First-principles data

m-hafnia, technetium-on-hafnium substitution, charge +2, spin 1/2, about C1 symmetry, nucleus: Hf with 7 O at 2.04 to 2.25 Å, 3.42 Å from the atom with the most spin by DD-PBE0 on HSE06 geometries (remark: hardly checked against measurements for such a metal; the isotropic part lacks core polarization) => isotropic component of the ¹⁷⁷Hf hyperfine tensor 19.9 MHz, ¹⁷⁷Hf dipolar HFC A_dip (A∥ = A_iso + 2A_dip) 1.68 MHz